1. ordered AlSe0.75S0.25 (space group P3m1, no. 156): PBE+D3 E_form -0.76 eV per atom
2. VSnTe4 (space group P3m1, no. 156), spins ferromagnetic: PBE+D3(BJ) E_form -0.13 eV per atom
3. Cd3Mg3SSe5 (space group P3m1, no. 156): DFT-PBEsol E_form -0.90 eV per atom
4. Nb3WNi4Si4 (space group Pm): vdW-DF (remark: doubtful: it includes the strain energy of another functional's geometry) E_form -0.46 eV per atom
5. CuAl5Se8 (space group F-43m, no. 216): SevenNet-l3i5 (machine-learned potential) E_form -0.77 eV per atom
6. Pt2GeSi (space group P4mm): PET-OMat-S (machine-learned potential) E_form -0.47 eV per atom
7. TiTaSi (space group Pnma, no. 62): SCAN (remark: doubtful: it includes the strain energy of another functional's geometry) E_form -0.60 eV per atom
8. MoReSe4 (space group P-6m2, no. 187): SCAN (remark: doubtful: it includes the strain energy of another functional's geometry) E_form -0.34 eV per atom
9. PdGa2 (space group I4/mcm): DFT-PBEsol E_form -0.44 eV per atom
10. D019 Fe3Sn (space group P6_3/mmc, no. 194), spins ferromagnetic: DFT-PBE E_form 0.03 eV per atom
11. ReSSe (space group R3m, no. 160): r²SCAN+rVV10 (remark: doubtful: it includes the strain energy of another functional's geometry) E_form -0.24 eV per atom
12. PtIr3Sn4 (space group R3, no. 146): DFT-PBEsol E_form -0.15 eV per atom
13. HfGe2TiO8 (space group Pmm2, no. 25): DFT-PBE (remark: doubtful: it includes the strain energy of another functional's geometry) E_form -2.24 eV per atom
14. In2Te2S, nanosheet: PBE+rVV10L (remark: doubtful: it includes the strain energy of another functional's geometry) E_form -0.22 eV per atom
15. TaNbS5 (space group Amm2, no. 38): DFT-PBE E_form -0.63 eV per atom
16. ScBN2 (space group Amm2, no. 38): MACE-MPA-0 (machine-learned potential) (remark: doubtful: it includes the strain energy of another functional's geometry) E_form -0.72 eV per atom